1. PbHgSSe in P3m1, Ag_Pb, 1 in 9: HSE06 calculated largest eigenvalue gap in the neighborhood of the Fermi level 1.444 eV, calculated HOMO-LUMO energy gap ΔEHL 0.000 eV